| Formula | Space group | Case | Theory | Remark | Result |
|---|---|---|---|---|---|
| SrSn | Cmcm | r2SCAN-relaxed structure, c < a < b | PBEsol | - | product ρλ of resistivity and mean free path (constant mean free path, along a) 36.5 ×10⁻¹⁶ Ω m²; product ρλ of resistivity and mean free path (constant mean free path, along b) 60.9 ×10⁻¹⁶ Ω m²; product ρλ of resistivity and mean free path (constant mean free path, along c) 22.7 ×10⁻¹⁶ Ω m²; product ρλ of resistivity and mean free path (constant mean free path, from the conductivity's mean over directions) 34.1 ×10⁻¹⁶ Ω m² |
| Ti2SnC MAX phase | - | after r2SCAN structural relaxation | r2SCAN | - | product ρλ of resistivity and mean free path (constant mean free path, along a) 10.4 ×10⁻¹⁶ Ω m²; product ρλ of resistivity and mean free path (constant mean free path, along c) 26.9 ×10⁻¹⁶ Ω m²; product ρλ of resistivity and mean free path (constant mean free path, from the conductivity's mean over directions) 13.1 ×10⁻¹⁶ Ω m² |
| orthorhombic CuS | Cmcm | relaxed using the r2SCAN functional, a the shortest axis and c the longest | PBEsol | - | product ρλ of resistivity and mean free path (constant mean free path, along a) 15.4 ×10⁻¹⁶ Ω m²; product ρλ of resistivity and mean free path (constant mean free path, along b) 15.7 ×10⁻¹⁶ Ω m²; product ρλ of resistivity and mean free path (constant mean free path, along c) 124 ×10⁻¹⁶ Ω m²; product ρλ of resistivity and mean free path (constant mean free path, from the conductivity's mean over directions) 22.0 ×10⁻¹⁶ Ω m² |
| L12 NbZn3 | - | after r2SCAN structural relaxation | r2SCAN + spin-orbit coupling | - | product ρλ of resistivity and mean free path (constant mean free path) 15.0 ×10⁻¹⁶ Ω m² |
| Cu4Al | P213 | r2SCAN structure | PBEsol | - | product ρλ of resistivity and mean free path (constant mean free path) 17.2 ×10⁻¹⁶ Ω m² |
| Ta3Ga2 | P4/mbm | after r2SCAN structural relaxation | HSE06 | - | product ρλ of resistivity and mean free path (constant mean free path, along a) 27.9 ×10⁻¹⁶ Ω m²; product ρλ of resistivity and mean free path (constant mean free path, along c) 11.7 ×10⁻¹⁶ Ω m²; product ρλ of resistivity and mean free path (constant mean free path, from the conductivity's mean over directions) 19.1 ×10⁻¹⁶ Ω m² |
| TlMo3Te3 | P63/m | r2SCAN structure | PBEsol | without dispersion, so weakly bound layers or chains may lie too far apart; its Fermi surface is small, so slight doping could change this greatly | product ρλ of resistivity and mean free path (constant mean free path, along a) 1940 ×10⁻¹⁶ Ω m²; product ρλ of resistivity and mean free path (constant mean free path, along c) 53.6 ×10⁻¹⁶ Ω m²; product ρλ of resistivity and mean free path (constant mean free path, from the conductivity's mean over directions) 152 ×10⁻¹⁶ Ω m² |
| CoAs2 | Pnnm | r2SCAN-relaxed structure, c < a < b | PBEsol | - | product ρλ of resistivity and mean free path (constant mean free path, along a) 44.0 ×10⁻¹⁶ Ω m²; product ρλ of resistivity and mean free path (constant mean free path, along b) 40.4 ×10⁻¹⁶ Ω m²; product ρλ of resistivity and mean free path (constant mean free path, along c) 11.6 ×10⁻¹⁶ Ω m²; product ρλ of resistivity and mean free path (constant mean free path, from the conductivity's mean over directions) 22.5 ×10⁻¹⁶ Ω m² |
| LuSn2 | Cmcm | r2SCAN-relaxed structure, c < a < b | LAK | - | product ρλ of resistivity and mean free path (constant mean free path, along a) 16.2 ×10⁻¹⁶ Ω m²; product ρλ of resistivity and mean free path (constant mean free path, along b) 19.1 ×10⁻¹⁶ Ω m²; product ρλ of resistivity and mean free path (constant mean free path, along c) 11.8 ×10⁻¹⁶ Ω m²; product ρλ of resistivity and mean free path (constant mean free path, from the conductivity's mean over directions) 15.1 ×10⁻¹⁶ Ω m² |
| BaPdAs | P-6m2 | r2SCAN structure | HSE06 | without dispersion, so weakly bound layers or chains may lie too far apart | product ρλ of resistivity and mean free path (constant mean free path, along a) 13.6 ×10⁻¹⁶ Ω m²; product ρλ of resistivity and mean free path (constant mean free path, along c) 189 ×10⁻¹⁶ Ω m²; product ρλ of resistivity and mean free path (constant mean free path, from the conductivity's mean over directions) 19.6 ×10⁻¹⁶ Ω m² |
| HfOs2 Laves phase | - | after r2SCAN structural relaxation | HSE06 | - | product ρλ of resistivity and mean free path (constant mean free path, along a) 21.0 ×10⁻¹⁶ Ω m²; product ρλ of resistivity and mean free path (constant mean free path, along c) 11.5 ×10⁻¹⁶ Ω m²; product ρλ of resistivity and mean free path (constant mean free path, from the conductivity's mean over directions) 16.5 ×10⁻¹⁶ Ω m² |
| La2Rh7 | R-3m | after r2SCAN structural relaxation | LAK | - | product ρλ of resistivity and mean free path (constant mean free path, along a) 11.1 ×10⁻¹⁶ Ω m²; product ρλ of resistivity and mean free path (constant mean free path, along c) 22.0 ×10⁻¹⁶ Ω m²; product ρλ of resistivity and mean free path (constant mean free path, from the conductivity's mean over directions) 13.3 ×10⁻¹⁶ Ω m² |
| ScZn2 | P63/mmc | r2SCAN structure | HSE06 | - | product ρλ of resistivity and mean free path (constant mean free path, along a) 15.3 ×10⁻¹⁶ Ω m²; product ρλ of resistivity and mean free path (constant mean free path, along c) 20.5 ×10⁻¹⁶ Ω m²; product ρλ of resistivity and mean free path (constant mean free path, from the conductivity's mean over directions) 16.7 ×10⁻¹⁶ Ω m² |
| SrCu2Ga | R-3m | r2SCAN structure | LAK | - | product ρλ of resistivity and mean free path (constant mean free path, along a) 9.07 ×10⁻¹⁶ Ω m²; product ρλ of resistivity and mean free path (constant mean free path, along c) 52.8 ×10⁻¹⁶ Ω m²; product ρλ of resistivity and mean free path (constant mean free path, from the conductivity's mean over directions) 12.5 ×10⁻¹⁶ Ω m² |
| hcp Zn | P6_3/mmc | after r2SCAN structural relaxation | HSE06 | - | product ρλ of resistivity and mean free path (constant mean free path, along a) 10.5 ×10⁻¹⁶ Ω m²; product ρλ of resistivity and mean free path (constant mean free path, along c) 7.83 ×10⁻¹⁶ Ω m²; product ρλ of resistivity and mean free path (constant mean free path, from the conductivity's mean over directions) 9.45 ×10⁻¹⁶ Ω m² |
| ZrTe | P-6m2 | after r2SCAN structural relaxation | PBEsol | its Fermi surface is small, so slight doping could change this greatly | product ρλ of resistivity and mean free path (constant mean free path, along a) 177 ×10⁻¹⁶ Ω m²; product ρλ of resistivity and mean free path (constant mean free path, along c) 150 ×10⁻¹⁶ Ω m²; product ρλ of resistivity and mean free path (constant mean free path, from the conductivity's mean over directions) 167 ×10⁻¹⁶ Ω m² |
| Lu2MgGe2 | P4/mbm | after r2SCAN structural relaxation | HSE06 | - | product ρλ of resistivity and mean free path (constant mean free path, along a) 43.6 ×10⁻¹⁶ Ω m²; product ρλ of resistivity and mean free path (constant mean free path, along c) 22.3 ×10⁻¹⁶ Ω m²; product ρλ of resistivity and mean free path (constant mean free path, from the conductivity's mean over directions) 33.1 ×10⁻¹⁶ Ω m² |
| HgTaS2 | R-3m | r2SCAN structure | HSE06 | without dispersion, so weakly bound layers or chains may lie too far apart; the lattice has imaginary phonons at 295 K in one or more functionals | product ρλ of resistivity and mean free path (constant mean free path, along a) 14.3 ×10⁻¹⁶ Ω m²; product ρλ of resistivity and mean free path (constant mean free path, along c) 158 ×10⁻¹⁶ Ω m²; product ρλ of resistivity and mean free path (constant mean free path, from the conductivity's mean over directions) 20.5 ×10⁻¹⁶ Ω m² |
| r-TiAl2 | - | after r2SCAN structural relaxation | PBEsol | - | product ρλ of resistivity and mean free path (constant mean free path, along a) 17.2 ×10⁻¹⁶ Ω m²; product ρλ of resistivity and mean free path (constant mean free path, along c) 34.5 ×10⁻¹⁶ Ω m²; product ρλ of resistivity and mean free path (constant mean free path, from the conductivity's mean over directions) 20.7 ×10⁻¹⁶ Ω m² |
| pyrite-type RhSe2 | Pa-3 | r2SCAN structure | HSE06 | - | product ρλ of resistivity and mean free path (constant mean free path) 12.0 ×10⁻¹⁶ Ω m² |
| NbSiAs | P4/nmm | after r2SCAN structural relaxation | r2SCAN | - | product ρλ of resistivity and mean free path (constant mean free path, along a) 44.2 ×10⁻¹⁶ Ω m²; product ρλ of resistivity and mean free path (constant mean free path, along c) 54.8 ×10⁻¹⁶ Ω m²; product ρλ of resistivity and mean free path (constant mean free path, from the conductivity's mean over directions) 47.2 ×10⁻¹⁶ Ω m² |
| gamma-Nb4N3 | - | after r2SCAN structural relaxation | LAK | - | product ρλ of resistivity and mean free path (constant mean free path, along a) 9.43 ×10⁻¹⁶ Ω m²; product ρλ of resistivity and mean free path (constant mean free path, along c) 14.9 ×10⁻¹⁶ Ω m²; product ρλ of resistivity and mean free path (constant mean free path, from the conductivity's mean over directions) 10.7 ×10⁻¹⁶ Ω m² |
| Lu3Ir2Ge3 | Cmcm | relaxed using the r2SCAN functional, a the shortest axis and c the longest | HSE06 | - | product ρλ of resistivity and mean free path (constant mean free path, along a) 17.2 ×10⁻¹⁶ Ω m²; product ρλ of resistivity and mean free path (constant mean free path, along b) 38.2 ×10⁻¹⁶ Ω m²; product ρλ of resistivity and mean free path (constant mean free path, along c) 30.9 ×10⁻¹⁶ Ω m²; product ρλ of resistivity and mean free path (constant mean free path, from the conductivity's mean over directions) 25.7 ×10⁻¹⁶ Ω m² |
| PtPb4 | P4/nbm | r2SCAN structure | r2SCAN | - | product ρλ of resistivity and mean free path (constant mean free path, along a) 16.4 ×10⁻¹⁶ Ω m²; product ρλ of resistivity and mean free path (constant mean free path, along c) 15.1 ×10⁻¹⁶ Ω m²; product ρλ of resistivity and mean free path (constant mean free path, from the conductivity's mean over directions) 16.0 ×10⁻¹⁶ Ω m² |
| half-Heusler MgAuSn | - | after r2SCAN structural relaxation | PBEsol | - | product ρλ of resistivity and mean free path (constant mean free path) 12.1 ×10⁻¹⁶ Ω m² |
| HfPdSi | Pnma | r2SCAN cell and atomic positions, with c > a > b | HSE06 | its Fermi surface is small, so slight doping could change this greatly | product ρλ of resistivity and mean free path (constant mean free path, along a) 197 ×10⁻¹⁶ Ω m²; product ρλ of resistivity and mean free path (constant mean free path, along b) 126 ×10⁻¹⁶ Ω m²; product ρλ of resistivity and mean free path (constant mean free path, along c) 256 ×10⁻¹⁶ Ω m²; product ρλ of resistivity and mean free path (constant mean free path, from the conductivity's mean over directions) 177 ×10⁻¹⁶ Ω m² |
| Pd5AgP | P4/mmm | - | HSE06 | not checked against measurements | product ρλ of resistivity and mean free path (constant mean free path, along a) 14.0 ×10⁻¹⁶ Ω m²; product ρλ of resistivity and mean free path (constant mean free path, along c) 12.7 ×10⁻¹⁶ Ω m²; product ρλ of resistivity and mean free path (constant mean free path, averaged over directions) 13.5 ×10⁻¹⁶ Ω m² |
| B2 LuAu | Pm-3m | r2SCAN structure | PBEsol | - | product ρλ of resistivity and mean free path (constant mean free path) 11.5 ×10⁻¹⁶ Ω m² |
| NaPt3O4 | Pm-3n | after r2SCAN structural relaxation | PBEsol | - | product ρλ of resistivity and mean free path (constant mean free path) 21.8 ×10⁻¹⁶ Ω m² |
| LiMgAuSn | F-43m | after r2SCAN structural relaxation | r2SCAN + spin-orbit coupling | the lattice has imaginary phonons at 295 K in one or more functionals | product ρλ of resistivity and mean free path (constant mean free path) 34.3 ×10⁻¹⁶ Ω m² |
| ScRh6P4 | P-6 | r2SCAN structure | r2SCAN | - | product ρλ of resistivity and mean free path (constant mean free path, along a) 62.5 ×10⁻¹⁶ Ω m²; product ρλ of resistivity and mean free path (constant mean free path, along c) 16.4 ×10⁻¹⁶ Ω m²; product ρλ of resistivity and mean free path (constant mean free path, from the conductivity's mean over directions) 32.3 ×10⁻¹⁶ Ω m² |
| HfMoSi | Pnma | r2SCAN cell and atomic positions, with c > a > b | r2SCAN + spin-orbit coupling | - | product ρλ of resistivity and mean free path (constant mean free path, along a) 21.8 ×10⁻¹⁶ Ω m²; product ρλ of resistivity and mean free path (constant mean free path, along b) 25.6 ×10⁻¹⁶ Ω m²; product ρλ of resistivity and mean free path (constant mean free path, along c) 23.6 ×10⁻¹⁶ Ω m²; product ρλ of resistivity and mean free path (constant mean free path, from the conductivity's mean over directions) 23.6 ×10⁻¹⁶ Ω m² |